Calculated properties

We ran HSE06//r2SCAN+rVV10 on a rearranged form of amorphous SiO2 with F, after adsorbing 1.4 HF per nm² (1.45 nm² cell) (remark: a rebuilt layer, which a real surface needn't reach; one patch of a glass that a learned potential made) and found that its modification-induced vacuum level shift, measured against the potential deep inside the slab is -0.06 eV.